Formula & Space group & Method & Result \\
\hline
Ag$_{6}$Se$_{2}$S & C2/c & r²SCAN & electron effective mass at 12° from the a axis 0.18 mₑ; conduction-band effective mass at 12° from the normal to the (001) plane 0.40 mₑ; electron m* (∥ b) 0.81 mₑ \\
MgMnV(PO$_{4}$)$_{2}$F$_{2}$ & P$\bar{1}$ & r²SCAN+U & electron effective mass along [1$\bar{1}$$\bar{1}$] 5.0 mₑ \\
pentalithium gallate (Li$_{5}$GaO$_{4}$) & Pmmn & r²SCAN & electron m* (∥ b) 0.52 mₑ; electron effective mass along the a axis 0.56 mₑ; electron effective mass along [001] 0.58 mₑ \\
CsAg$_{2}$I$_{3}$ & Pnma & r²SCAN+rVV10 & electron effective mass along the a axis 0.30 mₑ; electron effective mass along [001] 0.30 mₑ; electron m* (∥ b) 0.38 mₑ \\
Sr$_{2}$ZnGe$_{2}$O$_{7}$ melilite & - & r²SCAN & electron effective mass in the ab plane 0.40 mₑ; electron effective mass along [001] 0.42 mₑ \\
Sr$_{2}$PbTe$_{3}$ & Immm & r²SCAN+rVV10 & electron m* (∥ b) 0.066 mₑ; electron effective mass along the a axis 1.5 mₑ; electron effective mass along [001] 8.1 mₑ \\
BaCrThN$_{4}$ & P2$_{1}$/m & r²SCAN & electron m* (∥ b) 1.2 mₑ; m$_{e}$* at 4° from c 1.3 mₑ; electron mass in a direction 4° away from the perpendicular to the b–c plane 12 mₑ \\
sodium tripolyphosphate (Na$_{5}$P$_{3}$O$_{10}$) & C2/c & r²SCAN & conduction-band effective mass at 12° from the normal to the (001) plane 0.52 mₑ; electron effective mass at 12° from the a axis 0.54 mₑ; electron m* (∥ b) 0.55 mₑ \\